When the (100) face of monoclinic Ta5Pt (C2/m, monoclinic) (film thickness 9.6 Å) is calculated with MACE-MPA-0 (machine-learned potential), the surface energy is 2.83 J/m^2. When the (10-10) face of trigonal Cu2Al (P-3m1, trigonal) (film thickness 3.6 Å) is calculated with r²SCAN+D3(BJ)-ATM, the surface energy is 1.97 J/m^2. When the (010) surface of Y3Co2Sn3 (C2/m) (8.6 Å film) is calculated with HSE06 (remark: doubtful: it includes the strain energy of another functional's geometry), the surface energy is 1.57 J/m^2. When the (11-20) face of trigonal Sr2Ni3 (P-3m1, trigonal) (film thickness 8.1 Å) is calculated with r²SCAN+rVV10 (remark: doubtful: it includes the strain energy of another functional's geometry), the surface energy is 1.10 J/m^2. We ran LDA+SOC on the (110) face of cubic V3W (Fm-3m, cubic) (film thickness 8.5 Å) and found that its surface energy is 3.01 J/m^2. We ran r²SCAN+D3(BJ) on the (10-10) surface of Sc4RhPd2Ag (R-3m) (6.7 Å film) (remark: doubtful: it includes the strain energy of another functional's geometry) and found that its surface energy is 1.79 J/m^2. We ran r²SCAN on the (001) face of monoclinic K2IrO4 (C2/m, monoclinic) (film thickness 11.6 Å) and found that its surface energy is 0.42 J/m^2. We ran Stillinger-Weber (force field) on the (010) face of monoclinic Cd2HgSeTe2 (Cm, monoclinic) (film thickness 9.0 Å) and found that its surface energy is 0.57 J/m^2. We ran PBEsol on the (100) surface of SrSnS2 (Pmn21) (10.4 Å film) and found that its surface energy is 0.66 J/m^2. We ran HSE06 on the (10-10) face of trigonal PtNi2Al3 (P-3m1, trigonal) (film thickness 10.8 Å) (remark: doubtful: it includes the strain energy of another functional's geometry) and found that its surface energy is 1.89 J/m^2. We ran PBEsol on the (100) face of double perovskite Sr2CoWO6 (I4/m, tetragonal) (film thickness 8.3 Å) (remark: not the ground state) and found that its surface energy is 1.14 J/m^2. When the (001) face of triclinic ZnVO3 (P-1, triclinic) (film thickness 15.0 Å) is calculated with PBEsol, the surface energy is 0.48 J/m^2. When the (110) face of tetragonal V2Ir3Al (P4/mmm, tetragonal) (film thickness 7.9 Å) is calculated with HSE06 (remark: doubtful: it includes the strain energy of another functional's geometry), the surface energy is 3.02 J/m^2. When the (010) face of orthorhombic Sc2S3 (Fddd, orthorhombic) (film thickness 5.1 Å) is calculated with HSE06, the surface energy is 0.49 J/m^2. We ran HSE12s on the (100) face of tetragonal Ni6SnTe2 (I4mm, tetragonal) (film thickness 7.5 Å) (remark: doubtful: it includes the strain energy of another functional's geometry) and found that its surface energy is 1.13 J/m^2. When the (001) face of tetragonal NbW (P4/nmm, tetragonal) (film thickness 12.9 Å) is calculated with PET-OMAD-S (machine-learned potential), the surface energy is 2.81 J/m^2.